Calculated properties

According to r2SCAN+rVV10 with HSE06 band edges, Li on Hg's site in Cu2HgGeTe2Se2 (space group C2) has a trap level E_t − E_v (0/−1) of 0.06 eV and a trap depth E_c − E_t (0/−1) of 0.36 eV.